r²SCAN+rVV10 with HSE06 band edges predicts that the 1L-MoTe$_2$/Nb$_2$CS$_2$ interface (remark: this method failed a lab check: a barrier's change between two contacts, against spectra) has an electron barrier of 1.38 eV and a hole barrier of -0.00135 eV.
r²SCAN+rVV10 with HSE06 band edges gives cubic HfW$_2$(100)/tetragonal ZnSiAs$_2$(100) (remark: this method failed a lab check: a barrier's change between two metals on one substrate) an electron barrier of 1.23 eV and a hole barrier of 0.462 eV.
r²SCAN+rVV10 with HSE06 band edges predicts that cubic LaPb$_3$(110)/hexagonal AlN(11$\bar{2}$0) (remark: this method failed a lab check: a barrier's change between two metals on one substrate) has an electron barrier of 2.53 eV and a hole barrier of 3.11 eV.
r²SCAN+rVV10 with HSE06 band edges gives tetragonal TiAl(101)/cubic ZnSe(110), fit 2 (remark: this method failed a lab check: a barrier's change between two metals on one substrate) an electron barrier of 0.363 eV and a hole barrier of 1.98 eV.
r²SCAN+rVV10 with HSE06 band edges gives the Ni(001)–Nb$_2$O$_5$(110) (B-type pentoxide structure) interface an electron barrier of 0.709 eV.
r²SCAN+rVV10 with HSE06 band edges gives monoclinic Co$_2$Al$_9$(001)/tetragonal PbF$_4$(001) (remark: this method failed a lab check: a barrier's change between two metals on one substrate) an electron barrier of 0.0641 eV and a hole barrier of 3.69 eV.
r²SCAN+rVV10 with HSE06 band edges gives trigonal Ta$_2$C(0001)/hexagonal AlN(11$\bar{2}$0), fit 4 (remark: this method failed a lab check: a barrier's change between two metals on one substrate) an electron barrier of 2.22 eV and a hole barrier of 3.43 eV.
r²SCAN+rVV10 with HSE06 band edges predicts that fcc Au(111)/cubic CeO$_2$(111) (remark: this method failed a lab check: a barrier's change between two metals on one substrate) has an electron barrier of 0.810 eV and a hole barrier of 2.67 eV.
r²SCAN+rVV10 with HSE06 band edges gives α-MoB(001)/cubic SrS(100), fit 2 (remark: this method failed a lab check: a barrier's change between two metals on one substrate) an electron barrier of 1.28 eV and a hole barrier of 2.14 eV.
r²SCAN+rVV10 with HSE06 band edges predicts that cubic CoGa(110)/rock-salt MgO(100) (remark: this method failed a lab check: a barrier's change between two metals on one substrate) has an electron barrier of 3.85 eV and a hole barrier of 2.84 eV.
r²SCAN+rVV10 with HSE06 band edges predicts that cubic V$_3$Sn(110)/cubic BaSnO$_3$(110) (remark: this method failed a lab check: a barrier's change between two metals on one substrate) has an electron barrier of -1.02 eV and a hole barrier of 3.61 eV.
r²SCAN with HSE06 band edges gives BeTe(001) with a Cu overlayer (remark: this method failed a lab check: a barrier's change between two contacts on one III–V crystal; this method failed a lab check: a barrier's change between two nitrides or other such compounds on Si or Ge) an electron barrier of 1.77 eV and a hole barrier of 0.641 eV.
r²SCAN with HSE06 band edges predicts that Si(001) with a SrSi overlayer has an electron barrier of 0.393 eV and a hole barrier of 0.726 eV.
r²SCAN+rVV10 with HSE06 band edges predicts that hexagonal LaZn$_5$(11$\bar{2}$1)/cubic CaO(100) (remark: this method failed a lab check: a barrier's change between two metals on one substrate) has an electron barrier of 2.07 eV and a hole barrier of 3.24 eV.
r²SCAN with HSE06 band edges predicts that BeTe(110) with a Pt overlayer (remark: this method failed a lab check: a barrier's change between two contacts on one III–V crystal; this method failed a lab check: a barrier's change between two nitrides or other such compounds on Si or Ge) has an electron barrier of 2.09 eV and a hole barrier of 0.321 eV.
r²SCAN+rVV10 with HSE06 band edges predicts that fluorite-type NiSi$_2$(111)/cubic BAs(111)B, fit 2 (remark: this method failed a lab check: a barrier's change between two metals on one substrate) has an electron barrier of 1.13 eV and a hole barrier of 0.620 eV.
r²SCAN+rVV10 with HSE06 band edges predicts that Fm-3m Pt(100) on F-43m ZnTe(100) (remark: this method failed a lab check: a barrier's change between two metals on one substrate) has an electron barrier of 1.77 eV and a hole barrier of 0.268 eV.
r²SCAN+rVV10 with HSE06 band edges gives tetragonal WSi$_2$(101)/orthorhombic Zn$_2$SnO$_4$(100) [spinel (110)] (remark: this method failed a lab check: a barrier's change between two metals on one substrate) an electron barrier of 1.46 eV and a hole barrier of 1.36 eV.
r²SCAN+rVV10 with HSE06 band edges gives α2-Ti$_3$Al(10$\bar{1}$0)/cubic CaO(100) (remark: this method failed a lab check: a barrier's change between two metals on one substrate) an electron barrier of 1.08 eV and a hole barrier of 4.23 eV.
r²SCAN+rVV10 with HSE06 band edges gives α-Al(110)/zircon-type HfSiO$_4$(101), fit 2 (remark: this method failed a lab check: a barrier's change between two metals on one substrate) an electron barrier of 2.47 eV and a hole barrier of 4.82 eV.
r²SCAN+rVV10 with HSE06 band edges predicts that P6/mmm LaZn5(0001) on Fd-3m Ge(100), fit 4 (remark: this method failed a lab check: a barrier's change between two metals on one substrate) has an electron barrier of 0.620 eV and a hole barrier of 0.0506 eV.
r²SCAN+rVV10 with HSE06 band edges predicts that hexagonal Ti(10$\bar{1}$1)/tetragonal PbTiO$_3$(100) (remark: this method failed a lab check: a barrier's change between two metals on one substrate) has an electron barrier of 0.157 eV and a hole barrier of 2.70 eV.
r²SCAN+rVV10 with HSE06 band edges predicts that P6/mmm NbAu2(10-10) on Fm-3m CaO(100), fit 2 (remark: this method failed a lab check: a barrier's change between two metals on one substrate) has an electron barrier of 1.24 eV and a hole barrier of 4.08 eV.
r²SCAN+rVV10 with HSE06 band edges gives the 1L-ZrSe$_2$/W(111) interface (remark: the sheet didn't stay whole; this method failed a lab check: a barrier's change between two contacts, against spectra) an electron barrier of 0.354 eV and a hole barrier of 0.689 eV.